Calculated properties

Calculations on a neutral Ta vacancy defect (site 1 of 5) in monoclinic Ta5C2N3 [Cm] (relative to the pure elements, supercell of 30 atoms) with PET-OMAD-S (machine-learned potential) yield an E_form of 4.67 eV.